Simulation summary

A Zn atom (bonded to 5 O; 3.77 Å from the defect) at interstitial H (charge +1; as a hydroxyl; nearest metals Zn at 2.5 Å, Zn at 2.6 Å, Zn at 2.6 Å, In at 2.7 Å and In at 3.2 Å) in amorphous InGaZnO4 with a low mass density of 5.24 g cm⁻³ was studied in HSE06 on r2SCAN geometries (remark: such values missed their lab check; a learned potential made the glass; includes a lasting rearrangement of the glass), where its quadrupole coupling C_Q of ⁶⁷Zn equals 18.5 MHz.